Computed values

perovskite CaTiO₃ doped with La and K on the Ca site (1 and 1 per 8 formula units, respectively), lowest arrangement found, stress-free, space group R3, pseudocubic axes a ≤ b ≤ c
functional: LDA
remark: not checked against measurements; the perovskite cell's tilts and polarity may come from its cation order
average inter-octahedral bond angle at the shared anions: 156.2 degrees